Compound; Space group; Functional; Result; measured
MoWN2; Pmm2, #25; MACE-MPA-0 (machine-learned potential); "G_VRH 210.1 GPa; modulus of elasticity (Hill average) 543.6 GPa; Voigt-Reuss-Hill Poisson ratio ν_VRH 0.294; longitudinal wave velocity of the polycrystalline aggregate 7.451 km s⁻¹; polycrystalline transverse sound velocity 4.027 km s⁻¹; ΘD (elastic) 624.0 K"; -
strontium; Im-3m, #229; MACE-MPA-0 (machine-learned potential); "G_VRH 4.11 GPa; modulus of elasticity (Hill average) 11.06 GPa; elastic constant C11 12.24 GPa; elastic constant C12 11.78 GPa; elastic constant C44 12.62 GPa; Voigt-Reuss-Hill Poisson ratio ν_VRH 0.346"; "Sr (fcc, Fm-3m): Poisson's ratio = 0.28 (polycrystal, derived from measured elastic moduli); Sr (α (A1), Fm-3m): shear modulus = 6.03 GPa (298 K), Young's modulus = 15.7 GPa (298 K)"
Ni2VSc; P4/mmm, #123; SevenNet-l3i5 (machine-learned potential); "G_VRH 39.90 GPa; modulus of elasticity (Hill average) 110.6 GPa; elastic constant C11 179.5 GPa; elastic constant C12 137.7 GPa; elastic constant C13 153.1 GPa; elastic constant C33 244.1 GPa"; -
Ti4In2SiO; P-3m1; MACE-MPA-0 (machine-learned potential); "G_VRH 31.46 GPa; modulus of elasticity (Hill average) 86.25 GPa; elastic constant C11 123.6 GPa; elastic constant C12 88.36 GPa; elastic constant C13 111.4 GPa; elastic constant C33 185.1 GPa"; -